- the reaction Ru(C6H6)(chd)* + O* → Ru(cyclo[CH2CHCHCHCHCH])(C6H6)* + OH* on Ru(10-11), chd: 1,3-cyclohexadiene: harmonic transition-state theory on RPBE//rev-vdW-DF2 log10 k_fwd (s⁻¹ per site, unit coverages) at 200 °C -12.9, log10 k_fwd (s⁻¹ per site, unit coverages) at 300 °C -8.2, log10 k_fwd (s⁻¹ per site, unit coverages) at 400 °C -4.9
- reaction Al(dmap)(CH3)* → Al(dmap)* + CH3* on Al/Ni-terminated NiAl(110) precovered with 3.2 Al(CH3) per nm², 0.94 nm² cell, dmap: 1-dimethylamino-2-propoxide: harmonic transition-state theory on rev-vdW-DF2 (remark: this method missed its lab check on clean surfaces' barriers) base-10 logarithm of the forward reaction rate constant in s⁻¹ at 200 °C 1.7, base-10 logarithm of the forward reaction rate constant in s⁻¹ at 300 °C 3.8, base-10 logarithm of the forward reaction rate constant in s⁻¹ at 400 °C 5.2, log10 of the site-normalized backward rate constant in s⁻¹ at unit coverages, 300 °C 8.7
- CHCHCHCCHCH(a) → CHCHCCHCHC(a) + H(a) on the Rh(100) facet: harmonic transition-state theory on RPBE//rev-vdW-DF2 base-10 logarithm of the forward reaction rate constant in s⁻¹ at 200 °C 7.8, base-10 logarithm of the forward reaction rate constant in s⁻¹ at 300 °C 8.8, base-10 logarithm of the forward reaction rate constant in s⁻¹ at 400 °C 9.5, log10 of the site-normalized backward rate constant in s⁻¹ at unit coverages, 300 °C 6.5
- Al(CH3)3Cl(a) → Al(CH3)2Cl(a) + CH3(a) on the nickel (111) surface: harmonic transition-state theory on rev-vdW-DF2 (remark: this method missed its lab check on barriers; a bond is so stretched that an adsorbate may be little more than its pieces; only an estimate, as no saddle converged) base-10 logarithm of the forward reaction rate constant in s⁻¹ at 200 °C 12.2, base-10 logarithm of the forward reaction rate constant in s⁻¹ at 300 °C 12.2, base-10 logarithm of the forward reaction rate constant in s⁻¹ at 400 °C 12.2
- reaction Si2H6* + Cl* → SiH3SiH2* + HCl* on Si-terminated MnP-type RhSi(011) (axes b < a < c) precovered with 8.8 Cl per nm², periodic surface cell of 1.58 square nanometres: harmonic transition-state theory on RPBE//rev-vdW-DF2 (remark: an adsorbed state may be short-lived; a lower minimum lies just before the saddle; DFT didn't follow the whole path) log10 k_fwd (s⁻¹ per site, unit coverages) at 200 °C -5.0, log10 k_fwd (s⁻¹ per site, unit coverages) at 300 °C -2.3, log10 k_fwd (s⁻¹ per site, unit coverages) at 400 °C -0.4
- N(CH3)2 ligand loss, Al(N(CH3)2)2(C5H5)(ads) → Al(N(CH3)2)(C5H5)(ads) + N(CH3)2(ads), on the Al-terminated Ni2Al3(10-11) surface: harmonic transition-state theory on RPBE//rev-vdW-DF2 (remark: an adsorbate's ring lies on the surface, and has nearly left its metal) base-10 logarithm of the forward reaction rate constant in s⁻¹ at 200 °C 5.1, base-10 logarithm of the forward reaction rate constant in s⁻¹ at 300 °C 6.7, base-10 logarithm of the forward reaction rate constant in s⁻¹ at 400 °C 7.8
- the reaction MoOBr* → MoBr* + O* on Si-terminated Mo3Si(110) precovered with 8.9 O per nm², 1.35 nm² cell: harmonic transition-state theory on r²SCAN+rVV10//rev-vdW-DF2 (remark: the same calculation in rev-vdW-DF2 missed its lab check on clean surfaces' barriers; the surface itself rearranges; the layer has a lower arrangement that the search missed; the layer rearranges into a higher form than its reference, and a lower one may exist) base-10 logarithm of the forward reaction rate constant in s⁻¹ at 200 °C 5.6, base-10 logarithm of the forward reaction rate constant in s⁻¹ at 300 °C 6.9, base-10 logarithm of the forward reaction rate constant in s⁻¹ at 400 °C 7.8
- the reaction HF* → F* + H* on Al/Cu-terminated θ-CuAl2(101): harmonic transition-state theory on RPBE//rev-vdW-DF2 base-10 logarithm of the forward reaction rate constant in s⁻¹ at 200 °C 11.5, base-10 logarithm of the forward reaction rate constant in s⁻¹ at 300 °C 11.5, base-10 logarithm of the forward reaction rate constant in s⁻¹ at 400 °C 11.5, log10 of the site-normalized backward rate constant in s⁻¹ at unit coverages, 300 °C -0.8, common logarithm of the reaction probability per molecule striking the surface from the gas at 300 °C -2.2
- Si2H6* → SiH3SiH2* + H* on O-precovered, Si-terminated tetragonal WSi2(112) (12.9 O/nm²), periodic surface cell of 1.24 square nanometres: harmonic transition-state theory on optB88-vdW//rev-vdW-DF2 (remark: the same calculation in rev-vdW-DF2 missed its lab check on clean surfaces' barriers; the surface itself rearranges; may include a further rebuilding of the surface) base-10 logarithm of the forward reaction rate constant in s⁻¹ at 200 °C -1.6, base-10 logarithm of the forward reaction rate constant in s⁻¹ at 300 °C 0.9, base-10 logarithm of the forward reaction rate constant in s⁻¹ at 400 °C 2.7, log10 of the site-normalized backward rate constant in s⁻¹ at unit coverages, 300 °C 0.0, decadic logarithm of the reactive sticking coefficient at 300 °C in the absence of blocking by the layer -9.3
- SiH2I2* → SiHI2* + H* step on Si-terminated CoSi2(111) at an N,N'-diisopropylacetamidinate (iPr-amd) precoverage of 1.3 nm⁻², 1.49 nm² cell, iPr-amd: N,N'-diisopropylacetamidinate: harmonic transition-state theory on rev-vdW-DF2 (remark: this method missed its lab check on clean surfaces' barriers; the barrier may be too low, as DFT didn't follow the whole path) base-10 logarithm of the forward reaction rate constant in s⁻¹ at 200 °C 8.4, base-10 logarithm of the forward reaction rate constant in s⁻¹ at 300 °C 9.2, base-10 logarithm of the forward reaction rate constant in s⁻¹ at 400 °C 9.8, log10 of the site-normalized backward rate constant in s⁻¹ at unit coverages, 300 °C 1.6, decadic logarithm of the reactive sticking coefficient at 300 °C in the absence of blocking by the layer -3.1
- surface reaction SiH3N(CH3)2* → SiH2N(CH3)2* + H* over CoSi(100) (Co/Si termination) at an iPr-dad coverage of 0.6 per nm², 1.56 nm² cell, iPr-dad: 1,4-diisopropyl-1,4-diazabutadiene: harmonic transition-state theory on RPBE//rev-vdW-DF2 (remark: it may split as it lands; may be too fast, as any rise to the separated fragments isn't counted) base-10 logarithm of the forward reaction rate constant in s⁻¹ at 200 °C 13.0, base-10 logarithm of the forward reaction rate constant in s⁻¹ at 300 °C 13.1, base-10 logarithm of the forward reaction rate constant in s⁻¹ at 400 °C 13.1
- reaction TiCpCl3* + H* → TiCl3* + CpH* on Si-terminated C54-TiSi2(111) precovered with 13.9 H per nm², periodic surface cell of 1.36 square nanometres: harmonic transition-state theory on optB88-vdW//rev-vdW-DF2 (remark: the same calculation in rev-vdW-DF2 missed its lab check on clean surfaces' barriers; the surface itself rearranges; the barrier may be too high, as the path starts above the reactants' lowest state; the layer rearranges into a higher form than its reference, and a lower one may exist; may include a further rebuilding of the surface; only an estimate, as no saddle converged; may be too fast, as any rise to the separated fragments isn't counted; further bonds break past the saddle) log10 k_fwd (s⁻¹ per site, unit coverages) at 200 °C -32.1, log10 k_fwd (s⁻¹ per site, unit coverages) at 300 °C -24.3, log10 k_fwd (s⁻¹ per site, unit coverages) at 400 °C -18.7
- CNH(a) → CN(a) + H(a) on the Pt(111) facet: harmonic transition-state theory on optB88-vdW//rev-vdW-DF2 (remark: the same calculation in rev-vdW-DF2 missed its lab check on barriers) base-10 logarithm of the forward reaction rate constant in s⁻¹ at 200 °C 1.2, base-10 logarithm of the forward reaction rate constant in s⁻¹ at 300 °C 3.1, base-10 logarithm of the forward reaction rate constant in s⁻¹ at 400 °C 4.5, log10 of the site-normalized backward rate constant in s⁻¹ at unit coverages, 300 °C 7.8
- reaction Zr(N(CH3)2)3(Cp)* + H* → Zr(N(CH3)2)3* + CpH* on Si-terminated ZrSi2(021) (axes c < a < b): harmonic transition-state theory on optB88-vdW//rev-vdW-DF2 (remark: the same calculation in rev-vdW-DF2 missed its lab check on barriers; a much lower path may exist; only an estimate, as no saddle converged) log10 k_fwd (s⁻¹ per site, unit coverages) at 200 °C -5.0, log10 k_fwd (s⁻¹ per site, unit coverages) at 300 °C -1.5, log10 k_fwd (s⁻¹ per site, unit coverages) at 400 °C 0.9, log10 of the site-normalized backward rate constant in s⁻¹ at unit coverages, 300 °C -3.4
- reaction ZrCp2* → Zr(cyclo[CCHCHCHCH])(Cp)* + H* on Al-terminated D023-ZrAl3(110): harmonic transition-state theory on optB88-vdW//rev-vdW-DF2 (remark: the same calculation in rev-vdW-DF2 missed its lab check on barriers) base-10 logarithm of the forward reaction rate constant in s⁻¹ at 200 °C 4.0, base-10 logarithm of the forward reaction rate constant in s⁻¹ at 300 °C 5.4, base-10 logarithm of the forward reaction rate constant in s⁻¹ at 400 °C 6.5
- *(CH3)3CNH2 → *CH3C(CH2)(CH3)NH2 + *H on Mo(110) predosed with fluorine to 10.7 atoms nm⁻², periodic surface cell of 1.12 square nanometres: harmonic transition-state theory on RPBE//rev-vdW-DF2 (remark: the layer rearranges into a higher form than its reference, and a lower one may exist; the layer has a lower arrangement that the search missed; may be too fast, as any rise to the separated fragments isn't counted) base-10 logarithm of the forward reaction rate constant in s⁻¹ at 200 °C -1.8, base-10 logarithm of the forward reaction rate constant in s⁻¹ at 300 °C 0.6, base-10 logarithm of the forward reaction rate constant in s⁻¹ at 400 °C 2.3
- reaction Hf(CH3NCH2)(N(CH3)2)2(Cp)* → Hf(N(CH3)2)2(Cp)* + CH3NCH2* on Hf/N-terminated HfN(100): harmonic transition-state theory on rev-vdW-DF2 (remark: this method missed its lab check on barriers; only an estimate, as no saddle converged) base-10 logarithm of the forward reaction rate constant in s⁻¹ at 200 °C 1.0, base-10 logarithm of the forward reaction rate constant in s⁻¹ at 300 °C 2.9, base-10 logarithm of the forward reaction rate constant in s⁻¹ at 400 °C 4.2, log10 of the site-normalized backward rate constant in s⁻¹ at unit coverages, 300 °C 2.8
- reaction NiCp(NO)* → Ni(NO)* + (Cp)* on Ni/Si-terminated NiSi(111) precovered with 2.6 Si per nm², periodic surface cell of 1.16 square nanometres: harmonic transition-state theory on r²SCAN+rVV10//rev-vdW-DF2 (remark: the same calculation in rev-vdW-DF2 missed its lab check on clean surfaces' barriers; an adsorbed state may be short-lived; the path may rise further; only an estimate, as no saddle converged; may be too fast, as any rise to the separated fragments isn't counted) base-10 logarithm of the forward reaction rate constant in s⁻¹ at 200 °C 1.6, base-10 logarithm of the forward reaction rate constant in s⁻¹ at 300 °C 3.7, base-10 logarithm of the forward reaction rate constant in s⁻¹ at 400 °C 5.1
- elementary step CH2C(CH2)N* → CH2C(CH)N* + H* on the Al/Cu-terminated η2-CuAl(001) surface, with cell axes ordered b < c < a: harmonic transition-state theory on r²SCAN+rVV10//rev-vdW-DF2 (remark: the same calculation in rev-vdW-DF2 missed its lab check on barriers) base-10 logarithm of the forward reaction rate constant in s⁻¹ at 200 °C -8.5, base-10 logarithm of the forward reaction rate constant in s⁻¹ at 300 °C -4.7, base-10 logarithm of the forward reaction rate constant in s⁻¹ at 400 °C -2.0
- SiCl3N(CH3)2_ads → SiCl2N(CH3)2_ads + Cl_ads on silicon-terminated Mo5Si3(110): harmonic transition-state theory on rev-vdW-DF2 (remark: this method missed its lab check on barriers; the saddle is mainly another motion than the bond's breaking) base-10 logarithm of the forward reaction rate constant in s⁻¹ at 200 °C 7.0, base-10 logarithm of the forward reaction rate constant in s⁻¹ at 300 °C 7.8, base-10 logarithm of the forward reaction rate constant in s⁻¹ at 400 °C 8.4, log10 of the site-normalized backward rate constant in s⁻¹ at unit coverages, 300 °C -4.7, common logarithm of the reaction probability per molecule striking the surface from the gas at 300 °C -5.0
- dissociation step *SiI3OCH(CH3)2 → *CH3CH(CH3)O + *SiI3 on the (0001) facet of Ti5Si3 terminated by both Si and Ti: harmonic transition-state theory on optB88-vdW//rev-vdW-DF2 (remark: the same calculation in rev-vdW-DF2 missed its lab check on barriers; the program warned about an electronic state; an adsorbate has partly split; it probably has a faster way to split; further bonds break past the saddle) base-10 logarithm of the forward reaction rate constant in s⁻¹ at 200 °C 7.6, base-10 logarithm of the forward reaction rate constant in s⁻¹ at 300 °C 8.5, base-10 logarithm of the forward reaction rate constant in s⁻¹ at 400 °C 9.2
- reaction SiH3CH3* → SiH2CH3* + H* on Si-terminated TaSi2(10-12) precovered with 7.9 CH3O per nm², periodic surface cell of 1.53 square nanometres: harmonic transition-state theory on optB88-vdW//rev-vdW-DF2 (remark: the same calculation in rev-vdW-DF2 missed its lab check on clean surfaces' barriers; the surface itself rearranges; the layer rearranges into a lower form than its reference; an adsorbed state may be short-lived; it may split as it lands; the layer has a lower arrangement that the search missed; counts from the reactant's rearranged layer; the top may be too high, as its layer is in a higher form than the reactant's; the search may have missed a lower arrangement of the layer; may include a further rebuilding of the surface; the barrier may be far too high, as the top wasn't joined to the reactant; no saddle, as the path falls straight to the products) base-10 logarithm of the forward reaction rate constant in s⁻¹ at 200 °C 3.4, base-10 logarithm of the forward reaction rate constant in s⁻¹ at 300 °C 4.5, base-10 logarithm of the forward reaction rate constant in s⁻¹ at 400 °C 5.2
- the reaction Al(CH3)2Cl* → Al(CH3)2* + Cl* on Al/Rh-terminated RhAl(110) precovered with 15.8 Al per nm², 1.01 nm² cell: harmonic transition-state theory on r²SCAN+rVV10//rev-vdW-DF2 (remark: the same calculation in rev-vdW-DF2 missed its lab check on clean surfaces' barriers; the surface itself rearranges; may be too fast, as any rise to the separated fragments isn't counted) base-10 logarithm of the forward reaction rate constant in s⁻¹ at 200 °C 10.2, base-10 logarithm of the forward reaction rate constant in s⁻¹ at 300 °C 10.8, base-10 logarithm of the forward reaction rate constant in s⁻¹ at 400 °C 11.2, common logarithm of the reaction probability per molecule striking the surface from the gas at 300 °C 0.0
- reaction Cu(Cp)* → Cu(cyclo[CCHCHCHCH])* + H* on Cu(111): harmonic transition-state theory on optB88-vdW//rev-vdW-DF2 (remark: the same calculation in rev-vdW-DF2 missed its lab check on barriers) base-10 logarithm of the forward reaction rate constant in s⁻¹ at 200 °C -3.2, base-10 logarithm of the forward reaction rate constant in s⁻¹ at 300 °C -0.4, base-10 logarithm of the forward reaction rate constant in s⁻¹ at 400 °C 1.6